| Crystal | Case | Method | Remark | Segregation energy from a substitutional site in bulk Si (negative if bound) [eV] |
|---|---|---|---|---|
| As substituting for Si at the Σ13 (510)[001] symmetric tilt grain boundary in diamond-cubic Si | substituting for Si 1.7 Å from the boundary plane, charge +1, one solute atom per 1.51 nm² | r²SCAN | not checked against measurements; no finite-size charge correction | -0.07 |